{"compound": "FeCo2AlC", "space_group": "P4/mmm", "system": "-2% biaxial strain in the (100) plane", "method": "MACE-MPA-0 (machine-learned potential)", "strain-induced change in total energy [meV atom⁻¹]": 12.70, "avg. in-plane stress (+ = tension) [GPa]": -10.45}
{"compound": "intermetallic Be5Pt", "space_group": "F-43m, cubic", "system": "-1.2% equibiaxial strain in (001)", "method": "PBEsol", "strain-induced change in total energy [meV atom⁻¹]": 3.935, "avg. in-plane stress (+ = tension) [GPa]": -5.734}
{"compound": "intermetallic Pd3AgCu2", "space_group": "P-3m1, trigonal", "system": "shear strain of +3.6% between the [11-20] and [0001] directions", "method": "EAM (force field)", "strain-induced change in total energy [meV atom⁻¹]": 2.048, "shearing stress (τ) [GPa]": 1.271}
{"compound": "Cd1 Se1 Te3 Zn3", "space_group": "Amm2, orthorhombic", "system": "+1% equibiaxial strain in (010)", "method": "PBEsol", "strain-induced change in total energy [meV atom⁻¹]": 1.587, "avg. in-plane stress (+ = tension) [GPa]": 0.904}
{"compound": "ordered Mg0.5Zn0.5O", "space_group": "P3m1, trigonal", "system": "uniaxially strained by +4.5% along [0001], zero transverse strain", "method": "vdW-DF-cx", "strain-induced change in total energy [meV atom⁻¹]": 11.70, "uniaxial stress σ (positive in tension) [GPa]": 7.019}
{"compound": "Cd1 Cu2 Hf1 Se2 Te2", "space_group": "Fmm2, orthorhombic", "system": "+1% equibiaxial strain in (001)", "method": "r2SCAN", "strain-induced change in total energy [meV atom⁻¹]": 0.917, "avg. in-plane stress (+ = tension) [GPa]": 0.536}
{"compound": "Al1 B2 Ga1 N4", "space_group": "R3m, rhombohedral", "system": "+0.5% equibiaxial strain in (0001)", "method": "PET-OMAD-S (machine-learned potential)", "strain-induced change in total energy [meV atom⁻¹]": 0.716, "avg. in-plane stress (+ = tension) [GPa]": 2.718}
{"compound": "Zn2SiO4-III", "space_group": "Pnma", "system": "+1.5% shear strain between [001] and [010]", "method": "N12", "strain-induced change in total energy [meV atom⁻¹]": 0.433, "shearing stress (τ) [GPa]": 0.738}